We ran r²SCAN on cubic GdMgZn2 in Fm-3m and found that its density is 6.52 g/cm³, its energy above competing phases is -35 meV/atom, its cohesive energy is 2.51 eV/atom and its states at Fermi level is 0.33 per eV per atom.
We ran r²SCAN on orthorhombic BiOF (bismuthyl fluoride) in Pnma and found that its density is 9.27 g/cm³, its energy above competing phases is 15 meV/atom and its cohesive energy is 3.93 eV/atom. When BiOF (zavaritskite, P4/nmm) is measured, the density is 9.21 g/cm³ (calculated from X-ray cell).
We ran PBE on MnZn2As2 in P-3m1 and found that its density is 5.96 g/cm³, its energy above competing phases is 145 meV/atom, its cohesive energy is 2.44 eV/atom and its states at Fermi level is 0.14 per eV per atom.
When LaCo2Ni3 in P6/mmm is calculated with PBE, the density is 8.32 g/cm³, the energy above competing phases is 91 meV/atom, the cohesive energy is 4.88 eV/atom and the states at Fermi level is 1.60 per eV per atom.
We ran r²SCAN on orthorhombic Li2BC3N3 in Pmmn and found that its density is 1.30 g/cm³, its energy above competing phases is 511 meV/atom and its cohesive energy is 5.39 eV/atom.
When rhombohedral Zn2Ni3ScO8 in R-3m is calculated with r²SCAN, the density is 5.56 g/cm³, the energy above competing phases is 45 meV/atom, the cohesive energy is 4.84 eV/atom and the states at Fermi level is 0.21 per eV per atom.
We ran r²SCAN+D4 on monoclinic CI6Cl3 in Cm and found that its density is 3.89 g/cm³ and its energy above competing phases is 95 meV/atom.
When Li3CoAl in P4mm is calculated with PBE, the density is 2.23 g/cm³, the energy above competing phases is 53 meV/atom, the cohesive energy is 2.84 eV/atom and the states at Fermi level is 0.49 per eV per atom.
When TlCuFe2Te4 in Fmm2 is calculated with r²SCAN+rVV10, the density is 5.66 g/cm³, the energy above competing phases is 118 meV/atom and the cohesive energy is 3.34 eV/atom.
We ran r²SCAN+rVV10 on FrRaF3 in R-3c and found that its density is 6.40 g/cm³.
We ran r²SCAN+rVV10 on tetragonal Sr4As2O in I4/mmm and found that its density is 4.52 g/cm³, its energy above competing phases is -44 meV/atom and its cohesive energy is 4.27 eV/atom.
We ran r²SCAN on LiAc(SO4)2 in P-3m1 and found that its density is 4.40 g/cm³, its energy above competing phases is 4 meV/atom and its cohesive energy is 5.06 eV/atom.